Calculated properties

ZnInGaO4 (R3m), Br on O's site, on the 3a site with 1 Ga + 3 Zn neighbours at a mean 1.98 Å by r2SCAN → minimum Br–Zn interatomic distance in charge state +1 2.41 Å, Br off-site displacement, q = +1 0.34 Å